With r²SCAN+rVV10, we obtain for Ag$_5$InTe$_6$ [C2/m] an average Bader volume of Ag of 19.9 Å³, an average Bader volume of In of 19.7 Å³ and an average Bader volume of Te of 30.8 Å³.
Calculations on Mn$_2$FeIr [I$\bar{4}$m2] with r2SCAN meta-GGA yield an average Bader volume of Mn of 11.0 Å³, an average Bader volume of Fe of 11.5 Å³ and an average Bader volume of Ir of 20.3 Å³.
With r2SCAN meta-GGA, we obtain for La$_2$AgZn$_5$ [Cmcm] an average Bader volume of La of 23.5 Å³, an average Bader volume of Ag of 27.4 Å³ and an average Bader volume of Zn of 18.7 Å³.
Calculations on PuB$_2$ [P6/mmm] with r2SCAN meta-GGA yield an average Bader volume of Pu of 17.2 Å³ and an average Bader volume of B of 9.1 Å³.
With r2SCAN meta-GGA, we obtain for CaMg$_2$Cu$_2$Si$_2$ [R$\bar{3}$m] an average Bader volume of Ca of 14.2 Å³, an average Bader volume of Mg of 6.3 Å³, an average Bader volume of Cu of 20.0 Å³ and an average Bader volume of Si of 29.4 Å³.
Calculations on VMoIr$_2$ [P4/mmm] with r2SCAN meta-GGA yield an average Bader volume of V of 9.1 Å³, an average Bader volume of Mo of 12.9 Å³ and an average Bader volume of Ir of 17.4 Å³.
Calculations on Am$_3$SbO$_3$ [C2/m] with r2SCAN meta-GGA yield an average Bader volume of Am of 20.5 Å³, an average Bader volume of Sb of 37.8 Å³ and an average Bader volume of O of 14.1 Å³.
With r2SCAN meta-GGA, we obtain for Hf$_5$MoFe$_4$ [P4/mmm] an average Bader volume of Hf of 14.2 Å³, an average Bader volume of Mo of 20.8 Å³ and an average Bader volume of Fe of 17.2 Å³.
Calculations on Ca$_4$Zn$_2$Ga [R$\bar{3}$m] with r2SCAN meta-GGA yield an average Bader volume of Ca of 17.6 Å³, an average Bader volume of Zn of 43.9 Å³ and an average Bader volume of Ga of 35.9 Å³.
Calculations on Nb3Mn [Immm] with r2SCAN meta-GGA yield an average Bader volume of Nb of 17.3 Å³ and an average Bader volume of Mn of 15.6 Å³.
With r2SCAN meta-GGA, we obtain for K$_3$Y$_3$RhO$_8$ [R$\bar{3}$m] an average Bader volume of K of 19.0 Å³, an average Bader volume of Y of 12.8 Å³, an average Bader volume of Rh of 12.0 Å³ and an average Bader volume of O of 16.0 Å³.
With r2SCAN meta-GGA, we obtain for Bi$_4$(Te$_2$O$_{10}$)(IO$_3$)$_2$Cl$_2$ [Cc] an average Bader volume of Bi of 18.2 Å³, an average Bader volume of Te of 8.6 Å³, an average Bader volume of I of 18.0 Å³, an average Bader volume of Cl of 29.7 Å³ and an average Bader volume of O of 15.1 Å³.
With r2SCAN meta-GGA, we obtain for Ta$_3$O$_7$F [Cmmm] an average Bader volume of Ta of 8.9 Å³, an average Bader volume of O of 13.5 Å³ and an average Bader volume of F of 12.6 Å³.
With r²SCAN+U, we obtain for Rb4NaNp3O12 [I4/mmm] an average Bader volume of Rb of 23.0 Å³, an average Bader volume of Na of 8.9 Å³, an average Bader volume of Np of 13.8 Å³ and an average Bader volume of O of 15.2 Å³.
Calculations on Zr$_3$Ru$_2$Pd [P4/mmm] with r2SCAN meta-GGA yield an average Bader volume of Zr of 13.6 Å³, an average Bader volume of Ru of 21.8 Å³ and an average Bader volume of Pd of 22.1 Å³.
Calculations on Zr$_4$AuC$_3$ [P6$_3$/mmc] with r2SCAN meta-GGA yield an average Bader volume of Zr of 12.4 Å³, an average Bader volume of Au of 26.4 Å³ and an average Bader volume of C of 14.8 Å³.
Calculations on SrCaGa$_2$Al$_2$ [P$\bar{3}$m1] with r2SCAN meta-GGA yield an average Bader volume of Sr of 21.1 Å³, an average Bader volume of Ca of 15.2 Å³, an average Bader volume of Ga of 37.7 Å³ and an average Bader volume of Al of 19.4 Å³.
Calculations on SrMg$_9$Zn$_3$ [C2/m] with r2SCAN meta-GGA yield an average Bader volume of Sr of 21.8 Å³, an average Bader volume of Mg of 13.1 Å³ and an average Bader volume of Zn of 46.0 Å³.
With r2SCAN meta-GGA, we obtain for Pd$_2$PtZn [P4/mmm] an average Bader volume of Pd of 15.0 Å³, an average Bader volume of Pt of 17.8 Å³ and an average Bader volume of Zn of 10.6 Å³.
With r²SCAN+U, we obtain for LiMoSb$_2$O$_8$ [Cmmm] an average Bader volume of Li of 3.1 Å³, an average Bader volume of Mo of 9.3 Å³, an average Bader volume of Sb of 9.1 Å³ and an average Bader volume of O of 13.1 Å³.
Calculations on Hf4Ir3Cu [I4/mmm] with r2SCAN meta-GGA yield an average Bader volume of Hf of 12.9 Å³, an average Bader volume of Ir of 24.3 Å³ and an average Bader volume of Cu of 14.8 Å³.
Calculations on RbLuZnS3 [Cmcm] with r²SCAN+rVV10 yield an average Bader volume of Rb of 27.1 Å³, an average Bader volume of Lu of 13.5 Å³, an average Bader volume of Zn of 12.5 Å³ and an average Bader volume of S of 31.0 Å³.
With r²SCAN+U, we obtain for MnFe$_5$(PO$_4$)$_6$ [P1] an average Bader volume of Mn of 7.8 Å³, an average Bader volume of Fe of 8.0 Å³, an average Bader volume of P of 2.8 Å³ and an average Bader volume of O of 14.9 Å³.
Calculations on CoU$_2$F$_{10}$·8H$_2$O [P2$_1$/c] with r²SCAN+U+rVV10 yield an average Bader volume of Co of 9.3 Å³, an average Bader volume of U of 14.9 Å³, an average Bader volume of O of 16.8 Å³, an average Bader volume of H of 1.7 Å³ and an average Bader volume of F of 13.2 Å³.
Calculations on BeSnSb$_2$ [I$\bar{4}$2d] with r²SCAN+rVV10 yield an average Bader volume of Be of 3.6 Å³, an average Bader volume of Sn of 29.3 Å³ and an average Bader volume of Sb of 39.2 Å³.
With r2SCAN meta-GGA, we obtain for Sr$_3$Pt$_3$Zn$_8$ [Immm] an average Bader volume of Sr of 19.6 Å³, an average Bader volume of Pt of 26.1 Å³ and an average Bader volume of Zn of 18.9 Å³.
Calculations on Mn$_2$InO$_5$ [Cmcm] with r²SCAN+U yield an average Bader volume of Mn of 7.6 Å³, an average Bader volume of In of 12.2 Å³ and an average Bader volume of O of 13.6 Å³.
Calculations on Y$_4$Mg$_5$In [C2/m] with r2SCAN meta-GGA yield an average Bader volume of Y of 22.1 Å³, an average Bader volume of Mg of 25.9 Å³ and an average Bader volume of In of 45.0 Å³.
Calculations on Ti2RhGe2 [P4/mbm] with r2SCAN meta-GGA yield an average Bader volume of Ti of 10.9 Å³, an average Bader volume of Rh of 20.3 Å³ and an average Bader volume of Ge of 17.6 Å³.
With r²SCAN+rVV10, we obtain for C$_{24}$H$_{12}$I$_4$N$_2$ [P$\bar{1}$] an average Bader volume of C of 11.1 Å³, an average Bader volume of H of 7.2 Å³, an average Bader volume of N of 13.5 Å³ and an average Bader volume of I of 44.3 Å³.
Calculations on Zr$_6$BP$_2$ [P$\bar{6}$2m] with r2SCAN meta-GGA yield an average Bader volume of Zr of 16.6 Å³, an average Bader volume of B of 16.3 Å³ and an average Bader volume of P of 23.0 Å³.
Calculations on CuNiMnSe$_4$ [Imma] with r2SCAN meta-GGA yield an average Bader volume of Cu of 14.8 Å³, an average Bader volume of Ni of 10.8 Å³, an average Bader volume of Mn of 10.5 Å³ and an average Bader volume of Se of 24.7 Å³.